Simulation summary

* FeIn(BO$_3$)$_2$ (No. 148), (01$\bar{1}$2) face, top layer a half layer of B$_2$O$_2$, then 2 O: r2SCAN+U moment within spheres of topmost atoms (Fe) 3.90 μB